| compound | system | theory | remark | result |
|---|---|---|---|---|
| isolated slab with 8 metal-atom layers built from bulk ferroelectric Pca21 ZrO$_2$ in the (110) orientation | polar along c, each face carrying 3 NH in place of 3 O per 37 Å² | r2SCAN on r2SCAN+rVV10 geometries | not checked against measurements; sensitive to the arrangement of H | magnitude of the difference between its faces' vacuum levels 0.47 eV |
| unsupported 8-cation-layer Hf$_{0.5}$Zr$_{0.5}$O$_2$ (100) slab cleaved from the tetragonal P42/nmc phase | indexed with a = 3.6 Å, b = 3.6 Å, c = 5.2 Å, alternating Hf/Zr layers, coverage of 2 H$_2$O per 37 Å² surface cell on each side | r2SCAN on r2SCAN+rVV10 geometries | not checked against measurements; sensitive to the arrangement of H | magnitude of the difference between its faces' vacuum levels 0.00 eV |
| free-standing α-Al$_2$O$_3$ in the corundum structure (R$\bar{3}$c, (01$\bar{1}$2) slab, thickness = 8 cation layers) | reference cell for hkl: 4.8 × 4.8 × 13.0 Å, adsorbate loading per face: 1 H$_2$O per 24 Å² | LDA on r2SCAN+rVV10 geometries | not checked against measurements; sensitive to the arrangement of H | magnitude of the difference between its faces' vacuum levels 0.01 eV |
| free-standing HfO$_2$ slab (parent phase: monoclinic P21/c, orientation: (111), cation layers: 5) | 2 substitutional (NH)_O per 49 Å² of each surface | r2SCAN+rVV10 | not checked against measurements; sensitive to the arrangement of H | magnitude of the difference between its faces' vacuum levels 0.00 eV; change in ionisation energy from the bare film (from the bulk band edge, mean of both faces) -1.02 eV |
| free-standing fluorite-type CeO$_2$ (Fm-3m) nanosheet with (110) faces and 8 cation layers | NH$_3$ coverage of 1 per 42 Å² on each side | LDA on r2SCAN+rVV10 geometries | not checked against measurements; sensitive to the arrangement of H | magnitude of the difference between its faces' vacuum levels 0.00 eV |
| self-standing TiO$_2$(001) film of 6 cationic layers derived from the bulk brookite structure | reference cell for hkl: 9.2 × 5.4 × 5.1 Å, adsorbate loading per face: 7 H$_2$O per 50 Å² | r2SCAN on r2SCAN+rVV10 geometries | not checked against measurements; some molecules are loosely bound and turn easily; sensitive to the arrangement of H | magnitude of the difference between its faces' vacuum levels 0.01 eV |
| (10$\bar{1}$0)-cut slab of B4 (wurtzite, P63mc) AlN with 6 cationic layers and vacuum on both sides | 2×1 lateral supercell (A = 31 Å²), top and bottom surfaces each carrying 1 H$_2$O | PBEsol on r2SCAN+rVV10 geometries | not checked against measurements; sensitive to the arrangement of H | magnitude of the difference between its faces' vacuum levels 0.00 eV |